{"compound": "Hf(N(CH3)2)(NH3)/HfN(100) (Hf/N-terminated)", "method": "r2SCAN+rVV10//rev-vdW-DF2", "remark": "the same calculation in rev-vdW-DF2 missed its lab check; the program warned about an electronic state", "formation energy ΔE_f with respect to solid hafnium and gaseous CH4, NH3 and H2 [eV]": 0.80}
{"compound": "anatase (TiO2)", "system": "Zr_{Ti}, growth conditions chosen to minimise the dopant's formation energy, chemical potentials of -3.26 eV (Zr) and -2.02 eV (Ti) referenced to the elements", "method": "r2SCAN with HSE06 band edges", "remark": "not checked against measurements", "E_f(q = 0, E_F = E_VBM) [eV]": 0.52, "formation energy (E_F = E_g/2) [eV]": 0.52}
{"compound": "conversion of H2O and In(OH)2(AsH2)(H2O) to AsH3 and In(OH)3(H2O) in an aqueous medium", "system": "1 mol dm⁻³ in pure water, undissociated forms, no explicit solvent", "method": "PBE0-D3(BJ)/SMD//B3LYP-D4", "remark": "checked against only a few measurements", "change in Gibbs energy on reaction at 25 °C [kJ mol⁻¹]": 50.1}
{"compound": "Al3Li", "space_group": "No. 221", "system": "N_{i}", "method": "GGA-PBEsol", "remark": "not checked against measurements; may not be converged with the cell's size", "defect formation energy relative to the lowest-energy N site at the Al-rich limit where a native defect becomes spontaneous [eV]": 0.00, "defect formation energy relative to the lowest-energy N site at the Li-rich limit where a native defect becomes spontaneous [eV]": 0.00, "ΔE_f relative to the most stable N site (midpoint chemical potentials) [eV]": 0.00}
{"compound": "tetragonal SnO2 (P42/mnm) with 6.25% of the Sn atoms replaced by Bi (1.7×10²¹ cm⁻³)", "system": "regularly spaced neutral dopants, constrained to the pristine r2SCAN cell, no SO coupling", "method": "LAK on r2SCAN geometries", "remark": "not checked against measurements; its carriers are neither clearly free nor bound", "calculated mean energy of the majority-spin Bi s level in the gap (above the valence band edge) [eV]": 1.46, "calculated bottom of the majority-spin Bi s level in the gap (above the valence band edge) [eV]": 0.970, "calculated top of the majority-spin Bi s level in the gap (above the valence band edge) [eV]": 1.59, "filling of the majority-spin Bi s level in the gap [%]": 99, "share on Bi of the majority-spin Bi s level in the gap [%]": 32}
{"compound": "tetragonal (P42/nmc) HfO2 with Sc on 9.38% of the cation sites and P on 9.38% of the cation sites", "system": "stress-free, one quasi-random Hf26Sc3P3O64 cell", "method": "r2SCAN+rVV10", "remark": "not checked against measurements; the tetragonal cell is distorted, and is tetragonal only on average; the cell is held, and may deform if free", "mean optical dielectric constant": 4.53}
{"compound": "an O vacancy near the interface of amorphous Al2O3 on bixbyite In2O3(001)", "system": "5.2 Å into the amorphous Al2O3 from interface 1", "method": "TASK", "remark": "one site in one model; the defect moves or rebonds away from this site; a nearby site is lower; a lower state of another sort isn't counted; a lower structure may be missing; the same calculation in HSE06 missed its lab check", "+2/+1 transition level above the VBM of bixbyite In2O3 [eV]": 1.60}
{"compound": "hydrogen transfer to the surface (Si2H6* → SiH3SiH2* + H*) on tetragonal MoSi2(112) with Si termination and an initial Si adatom density of 16.9 nm⁻²", "system": "surface cell area 1.24 nm²", "method": "rev-vdW-DF2", "remark": "the layer has a lower arrangement that the search missed; the surface itself rearranges; counts from the reactant's rearranged layer", "breaking Si-H bond distance at the TS [Å]": 1.63, "transition-state imaginary-mode wavenumber with immobile slab atoms, sign dropped [cm⁻¹]": 312, "net Bader charge of the adsorbate at the transition state [e]": -0.12, "ΔE_ZPE‡ for the forward reaction [eV]": -0.08}
{"compound": "graphite (0001) substrate", "system": "one impact of a neutral 5 eV Ar atom, polar angle of incidence 45°, impact parameters of 1.90 Å and 0.92 Å with respect to two first-layer C atoms, surface temperature 0 K, depth counted downward from the top host atom", "method": "r2SCAN molecular dynamics", "remark": "the total energy wasn't well conserved; one trajectory, not a mean", "lattice kinetic energy of the slab at time 1.3 fs [eV]": 0.00, "lattice kinetic energy of the slab at time 15.6 fs [eV]": 0.01, "lattice kinetic energy of the slab at time 28.6 fs [eV]": 0.06, "lattice kinetic energy of the slab at time 44.2 fs [eV]": 0.42, "lattice kinetic energy of the slab at time 46.8 fs [eV]": 0.53, "lattice kinetic energy of the slab at time 62.4 fs [eV]": 0.95}
{"compound": "GeH4 on the 2×1 reconstructed Ge(100) surface terminated by one Cl per dimer atom", "system": "molecular adsorption, coverage 0.78 nm⁻²", "method": "r2SCAN+rVV10", "nearest nonbonded approach of adsorbate Ge to surface Cl [Å]": 3.68, "largest Ge-H bond length change, adsorbed minus free molecule [Å]": 0.002}
{"compound": "GaAs (F-43m) with Be replacing 3.12% of the Ga atoms (6.9×10²⁰ cm⁻³)", "system": "periodic dopants in the neutral charge state, lattice vectors of the r2SCAN-relaxed undoped host", "method": "r²SCAN", "remark": "not checked against measurements", "change in the Fermi level's distance below the VBM on including SOC (rigid bands of the undoped host holding as many holes) [eV]": 0.097}
{"compound": "non-crystalline In-Zn oxide of metal composition In:Zn = 2:1", "system": "In atom (neighbours O at 2.02, 2.04, 2.29, 2.30 and 2.31 Å; nearest metal Zn at 3.11 Å; 5.12 Å from the defect) at an O vacancy holding one H (charge 0; as H on metal; the missing O was bonded to 3 In; nearest metals In at 1.7 Å, Zn at 2.4 Å, In at 2.5 Å, Zn at 2.5 Å and Zn at 3.2 Å)", "method": "LAK on r2SCAN geometries", "remark": "not checked against measurements; a learned potential made the glass; the structure isn't a minimum in HSE06; it may ionize in a larger cell; the isotropic part lacks core polarization; this form is never the stable one in HSE06", "A_iso(¹¹⁵In) [MHz]": 17.2, "principal ¹¹⁵In hyperfine coupling constant of least magnitude [MHz]": 16.7, "principal value of A(¹¹⁵In) with the second-largest magnitude [MHz]": 16.9, "¹¹⁵In hyperfine coupling tensor principal component (largest in magnitude) [MHz]": 17.9}
{"compound": "single gas-phase pair of neutral Si and Os atoms", "system": "lowest of the calculated electronic states", "method": "scalar-relativistic r2SCAN", "energy of the HOMO with the atoms 0.6 Å apart [eV]": -4.52, "energy of the HOMO with the atoms 0.7 Å apart [eV]": -4.78, "energy of the HOMO with the atoms 0.8 Å apart [eV]": -4.48, "energy of the HOMO with the atoms 0.9 Å apart [eV]": -4.36, "energy of the HOMO with the atoms 1 Å apart [eV]": -4.37, "energy of the HOMO with the atoms 1.1 Å apart [eV]": -4.41}
{"compound": "adsorbate-free Mo (110) facet", "system": "N atom (in N2; bonded to N, and to 3 Mo of the surface; one of 2 alike) of reacted N2O (split into N2 (on Mo) and O (on Mo)), adsorbate coverage of 0.89 per nm²", "method": "RPBE ΔSCF on r2SCAN+rVV10 geometries", "remark": "other products may be lower", "binding energy E_b of the nitrogen 1s level with respect to the Fermi energy after calibration to one experimental line [eV]": 398.34}
{"compound": "TiSi2", "space_group": "No. 63", "system": "one F atom captured by the Ti monovacancy", "method": "PBEsol on rescaled r2SCAN geometries", "remark": "not checked against measurements", "log10 of the vacancy-to-host-atom ratio at which half of the fluorine is trapped at 100 °C": -27.6, "log10 of the vacancy-to-host-atom ratio at which half of the fluorine is trapped at 400 °C": -15.6, "log10 of the vacancy-to-host-atom ratio at which half of the fluorine is trapped at 800 °C": -10.0}
{"compound": "hydroxylated α-cristobalite SiO2(101) (single silanols, 4.9 OH/nm²)", "system": "band of the bend of OH bonded to Hf (2 modes per cell) at the reacting site before the step Hf-O-H* + SiH3(NiPr2) → Hf-O-SiH3* + HNiPr2 (earlier: HfCl4 binds at O-H and loses Cl as HCl, then H2O replaces the grafted group's Cl with OH, releasing HCl (three times)), cell area 1.6 nm²", "method": "rev-vdW-DF2", "remark": "such values missed their lab check in r2SCAN+rVV10; less sure, as it couples to atoms that were held", "harmonic vibrational frequency (intensity-weighted average) [cm⁻¹]": 636}
{"compound": "polar orthorhombic (Pca21) HfO2 with Mg on 6.25% of the cation sites and compensating vacancies on 3.12% of the O sites", "system": "(001) film at +2% biaxial strain, one quasi-random Hf30Mg2O62 cell, single domain, axis 1 the long one and 3 along the polarization as counted from fluorite", "method": "r²SCAN", "remark": "not checked against measurements", "piezoelectric charge constant d33,f of a clamped film, perpendicular to the film plane [pm/V]": -3.78}
{"compound": "AlH(iPr-amd) adsorbed on Al-terminated θ-CuAl2(001)", "system": "iPr-amd: N,N'-diisopropylacetamidinate", "method": "rev-vdW-DF2", "remark": "this method missed its lab check", "formation energy ΔE_f with respect to solid aluminum and gaseous CH4, NH3 and H2 [eV]": 4.72}
{"compound": "H-saturated Si(001)-(2×1) surface", "system": "reaction SiH3CH3(g) + H* → SiH2CH3* + H2(g) (exchange with a surface group; the two bonds swap partners) at a surface Ge atom next to Si, 2.36 nm² supercell", "method": "transition-state theory on HSE06-D3(BJ)//r2SCAN+rVV10 with a CCSD(T) cluster correction", "remark": "not checked against measurements", "lg(k/s⁻¹) for passage over the barrier from the adsorbed state at 800 °C": 2.0}
{"compound": "W5Si3", "space_group": "No. 140", "system": "Si excess of 0.2 at.%", "method": "PBEsol + transition-state theory with r2SCAN vibrations", "remark": "the same calculation in r2SCAN missed its lab check on diffusion in compounds; leaves out a mechanism that could be faster; a lower path may exist", "E_a of the formula-unit net-transport diffusivity (not tracer) at 300 °C, ⊥ c [eV]": 4.48, "log10[D_f.u. (cm² s⁻¹)] for net mass transport, not tracer diffusion, at 100 °C, ⊥ c": -64.0, "log10[D_f.u. (cm² s⁻¹)] for net mass transport, not tracer diffusion, at 300 °C, ⊥ c": -42.7, "log10[D_f.u. (cm² s⁻¹)] for net mass transport, not tracer diffusion, at 400 °C, ⊥ c": -36.9}
{"compound": "aqueous cleavage of the Si-O bond of Si(CH2Cl)(OH)2-OSiH3 (a cluster model of a low-k film or a silane's monolayer) by H3PO4", "system": "with 3 extra explicit water molecules and 1 M etchant, via an associative route", "method": "PBE0-D3(BJ)/SMD//B3LYP-D4", "remark": "this method missed its lab check", "Gibbs free energy of the reactant complex relative to the separated reactants at 25 °C [kJ mol⁻¹]": 12.3, "Gibbs free energy of the first transition state (Si-O bond formation) relative to the separated reactants at 25 °C [kJ mol⁻¹]": 55.8, "ΔG(separated reactants → intermediate adduct) at 25 °C [kJ mol⁻¹]": 48.5, "G_rel of transition state 2 (H transfer and Si–O bond rupture, 25 °C, zero at the isolated reactants) [kJ mol⁻¹]": 71.8, "Gibbs energy ΔG of the post-reactive complex relative to the reactants at infinite separation (25 °C) [kJ mol⁻¹]": 19.1}
{"compound": "Si", "system": "V_{Si}–O_{i} center, μ_tot(q = 0) = 0 μB, μ_tot(q = -1) = 1 μB", "method": "HSE", "remark": "such barriers missed their lab check, and real ones can be far lower", "Marcus barrier height for electron trapping at the defect with charge 0 [eV]": 0.02, "nonradiative hole capture barrier in the Marcus approximation, charge state -1 before capture [eV]": 0.78}
{"compound": "CH2NCHC on Co/Si-terminated CoSi(100)", "method": "r2SCAN+rVV10//rev-vdW-DF2", "remark": "the same calculation in rev-vdW-DF2 missed its lab check; the slab's lower magnetic state isn't used", "ΔE_f (vs. CH4(g), NH3(g), H2(g)) [eV]": 4.42}
{"compound": "the gas-phase dissociation YMe → Y + CH3", "method": "PBE0-D3(BJ)//ωB97X-D3(BJ)", "remark": "not checked against measurements; an atom's spin-orbit lowering may be too small", "energy required to break the bond at T = 0 K [eV]": 2.76}
{"compound": "dissociative (e,2e) ionization of gas-phase Mo(OH) to Mo⁺ and neutral OH", "method": "CCSD(T)//ωB97X-D3(BJ)", "remark": "not checked against measurements", "thermochemical threshold E_th(0 K) [eV]": 10.66}
{"compound": "interstitial N at the coincidence interface of B20 CoSi(001) with Ta-terminated WC-type TaN(0001)", "system": "interfacial solute density of one atom per 1.54 nm², 8:21 surface cells in coincidence at 0°, TaN side strained by -0.5% and -1.5%", "method": "RPBE", "remark": "the same calculation in r2SCAN missed its lab check; an idealized interface, with no sites tried inside the TaN; the interface was relaxed in a higher electronic state; the host has moments that may be an artifact; the conductor would break within itself first", "Rice-Wang ΔW_sep per solute, solute retained on the cleaved CoSi surface (< 0 embrittling) [eV]": 0.77}
{"compound": "low-density a-InGaZnO4 (ρ = 5.24 g/cm³)", "system": "O atom (bonded to 2 In and 1 Zn; 2.88 Å from the defect) at interstitial H (charge -1; as a hydroxyl; nearest metals Zn at 2.7 Å, In at 2.7 Å, Ga at 3.0 Å, Ga at 3.1 Å and In at 3.2 Å)", "method": "r²SCAN", "remark": "such values missed their lab check; a learned potential made the glass; metals trap two of the electrons, and in HSE06 such forms are almost never as stable as charge +1; includes a lasting rearrangement of the glass", "¹⁷O quadrupole coupling C_Q (eQV_zz/h) [MHz]": 5.60, "electric field gradient asymmetry parameter": 0.60}
{"compound": "gas-phase dissociative ionization e⁻ + GeH2(py) → GeH(py) + H⁺ + 2 e⁻", "system": "py: pyridine", "method": "r2SCAN-D4//ωB97X-D3(BJ)", "remark": "not checked against measurements", "thermochemical threshold E_th(0 K) [eV]": 16.29}
{"compound": "amorphous In-Ga-Zn oxide (In:Ga:Zn = 10:1:1)", "system": "In atom (neighbours O at 2.12, 2.12, 2.14, 2.18 and 2.53 Å; H at 2.23 Å; nearest metal In at 3.37 Å; 2.23 Å from the defect) at interstitial H (charge 0; as H on metal; nearest metals Zn at 1.7 Å, In at 2.2 Å, In at 2.8 Å, In at 3.0 Å and Ga at 3.2 Å)", "method": "r²SCAN", "remark": "a learned potential made the glass; the structure isn't a minimum in HSE06; this form is never the stable one in HSE06", "atomic s spin population ρ_s in the PAW sphere [electrons]": -0.003, "p spin population ρ_p inside the atom's PAW sphere [electrons]": 0.000, "d-projected spin population within the atomic PAW sphere [electrons]": 0.005}
{"compound": "single gas-phase pair of neutral Li and S atoms", "system": "lowest electronic state found, relative to the separated-atom limit", "method": "scalar-relativistic PBE0", "remark": "not checked against measurements", "pair potential V(r) at r = 1.2 Å [eV]": 7.028, "pair potential V(r) at r = 1.3 Å [eV]": 3.864, "pair potential V(r) at r = 1.4 Å [eV]": 1.601, "pair potential V(r) at r = 1.5 Å [eV]": 0.028, "pair potential V(r) at r = 1.6 Å [eV]": -1.034}
{"compound": "B-Ta2O5", "space_group": "C2/c", "system": "interstitial Mo", "method": "HSE", "shortest Mo–O bond length, q = 0 [Å]": 2.09}
{"compound": "Ni2Si", "space_group": "No. 62", "system": "(111) face, outer planes as cut: Ni/Ni/Ni/Ni at depths of 0.0/0.2/0.3/0.4 Å, axes: 5.0 × 3.7 × 7.0 Å", "experimental value": "Ni2Si (Pnma): work function 4.94 eV", "method": "rev-vdW-DF2", "remark": "not checked against measurements", "E_vac − E_F [eV]": 4.98}